Computed values

According to PBEsol+U+SOC, trigonal SnZnSeTe (space group P3m1) has an electron effective mass m* of 0.32 m0.

According to PBE, HfZrO4 (space group P-4m2) (-0.5% uniaxial strain along [001]) has a strain-induced change in total energy of 0.273 meV/atom and a uniaxial stress (+ tensile, − compressive) of -1.338 GPa.

In experiments on Al (Fm-3m), a = 4.05 Å and the density is 2.7 g/cm³ (cubic, 293 K). According to r²SCAN, aluminium has a cell parameter a of 3.989 Å, a crystal density of 2.823 g/cc, an average nearest-neighbor distance ⟨dNN⟩ of 2.821 Å, a shortest Al–neighbor distance in the first coordination shell of 2.821 Å and a longest center-to-vertex distance in the Al coordination polyhedron of 2.821 Å.

According to PBEsol, cubic AuScAg₂ (space group Fm3̄m) (on the lattice of AuScZn2) has an electronic DOS in a window of about ±0.2 eV centered on the Fermi energy of 0.570 states/eV per atom and a mean Fermi speed of 5.843 10⁵ m/s.